Calculated properties

According to r2SCAN, a (010)-oriented orthorhombic BO$_{6}$Rh$_{3}$ surface in Pnma has a γ$_{surf}$ of 1.65 J/m^2.

At the r2SCAN level, a (104)-oriented tetragonal CaGa$_{2}$Pd$_{2}$ surface in P4/nmm shows a γ$_{surf}$ of 1.08 J/m^2.

According to r2SCAN, a (130)-oriented tetragonal Ga$_{4}$InN$_{5}$ surface in I$\bar{4}$ has a γ$_{surf}$ of 2.37 J/m^2.

According to r2SCAN, a (110)-oriented tetragonal BeLi$_{4}$O$_{8}$Pr$_{2}$Si surface in P$\bar{4}$2m has a γ$_{surf}$ of 1.08 J/m^2.

At the r2SCAN level, a (201)-oriented monoclinic Fe$_{2}$Pd$_{5}$Pt$_{2}$ surface in C2/m shows a γ$_{surf}$ of 1.58 J/m^2.

According to r2SCAN, the (010) surface of CaLaSiO3N in Pnma has a γ$_{surf}$ of 1.22 J/m^2.

According to r²SCAN+rVV10, a (111)-oriented L21 GaRu$_{2}$Ta surface has a γ$_{surf}$ of 3.55 J/m^2.

According to r2SCAN, the (110) surface of MgZnSi2N4 in Pc (remark: may be polar) has a γ$_{surf}$ of 2.36 J/m^2.

At the r2SCAN level, a (110)-oriented orthorhombic Cs$_{2}$I$_{4}$Sr surface in Pbam shows a γ$_{surf}$ of 0.15 J/m^2.

At the r2SCAN level, a (110)-oriented tetragonal As$_{2}$Ba$_{4}$Te surface in I$\bar{4}$2d shows a γ$_{surf}$ of 0.58 J/m^2.

At the r2SCAN level, a (0001)-oriented rhombohedral AuClO$_{2}$Sr$_{2}$ surface in R$\bar{3}$m (another cut of the same face) (remark: may be polar) shows a γ$_{surf}$ of 1.48 J/m^2.

At the r²SCAN+rVV10 level, a (113)-oriented orthorhombic Ca$_{2}$GeSr$_{2}$Te$_{2}$ surface in Fdd2 (remark: may be polar) shows a γ$_{surf}$ of 0.73 J/m^2.

According to r2SCAN, the (110) surface of K2PdAs2S5 in Cmcm has a γ$_{surf}$ of 0.13 J/m^2.

According to r2SCAN, the (01-11) surface of In2WO6 in P321 has a γ$_{surf}$ of 1.10 J/m^2.

According to PBEsol, a (11$\bar{2}$0)-oriented hexagonal BeNi$_{2}$Ta surface in P6$_{3}$/mmc (non-spin-polarized) has a γ$_{surf}$ of 2.78 J/m^2.

At the r2SCAN level, a (11$\bar{2}$0)-oriented rhombohedral F$_{2}$HLi surface in R$\bar{3}$m shows a γ$_{surf}$ of 0.37 J/m^2.

At the r2SCAN level, a (1$\bar{1}$2)-oriented triclinic N$_{2}$O$_{6}$Sc$_{7}$ surface in P$\bar{1}$ shows a γ$_{surf}$ of 1.26 J/m^2.

According to r2SCAN, a (001)-oriented orthorhombic Al$_{3}$Co$_{5}$ surface in Cmmm has a γ$_{surf}$ of 2.33 J/m^2.

According to PBEsol, a (110)-oriented cubic BLaLiPd$_{6}$ surface in F$\bar{4}$3m has a γ$_{surf}$ of 1.53 J/m^2.

At the r2SCAN level, a (130)-oriented orthorhombic Ni$_{2}$RhSb$_{3}$Y$_{3}$ surface in Imm2 (non-spin-polarized) shows a γ$_{surf}$ of 1.18 J/m^2.

At the r2SCAN level, a (001)-oriented tetragonal CuHg$_{2}$Pd$_{2}$ surface in I4/mmm shows a γ$_{surf}$ of 0.37 J/m^2.

According to r2SCAN, a (10$\bar{1}$0)-oriented trigonal AlFeIr$_{3}$Li surface in P3m1 has a γ$_{surf}$ of 2.54 J/m^2.

According to r²SCAN+rVV10, the (120) surface of PbBr2 in Pca21 has a γ$_{surf}$ of 0.28 J/m^2.

According to r²SCAN+rVV10, a (111)-oriented monoclinic CNb$_{3}$Si$_{3}$W$_{2}$ surface in C2/m has a γ$_{surf}$ of 2.66 J/m^2.